DFT results

Zn4SSe3 (R3m, #160) / PBEsol / softest optical mode frequency at q = 0 (negative if unstable) 43.39 cm⁻¹
potassium titanium manganese oxide K2Ti7Mn2O19 (C2/m, #12) / r2SCAN / highest spin magnetic moment among all atomic sites 2.890 Bohr magnetons
double perovskite Ba2ZnMoO6, under 4 GPa pressure / PBEsol / softest optical mode frequency at q = 0 (negative if unstable) 112.7 cm⁻¹ / mean clamped-ion dielectric constant 5.452 / polarization-averaged long-wavelength refractive index 2.335 / Δn (n_e − n_o) 0.000
indium gallium aluminum antimonide InGaAlSb3 (P3m1, #156) / PBE / softest optical mode frequency at q = 0 (negative if unstable) 33.06 cm⁻¹